DFT results

According to r²SCAN, Rb2MgICl3 (Immm, orthorhombic) has a CBM effective mass of 0.40 m_e.